Within LAK on r2SCAN geometries, heavily bismuth-doped germanium (Fd-3m, 3.12% of sites substituted, 1.4×10²¹ cm⁻³) (regularly spaced neutral dopants, constrained to the pristine r2SCAN cell, no SO coupling, CBM assigned to the L point) (remark: the same calculation in HSE06 missed its lab check) is found to have a calculated Δ(EC − EV) of the pristine host with the same density n of jellium-compensated electrons of -0.013 eV.

Within HSE06 on r2SCAN geometries, heavily antimony-doped 3C-SiC (F-43m, doping concentration 1.5×10²¹ cm⁻³, 3.12% C-site substitution) (neutral dopants in a periodic supercell, undoped r2SCAN lattice parameters, without SOC) (remark: this method missed its lab check) is found to have a calculated Δ(EC − EV) of the pristine host with the same density n of jellium-compensated electrons of -0.052 eV, a m*_opt (undoped host + jellium, same electron concentration) of 0.358 m₀ and a Drude plasma frequency of the pristine host with the same electron concentration and a uniform compensating background of 2.41 eV.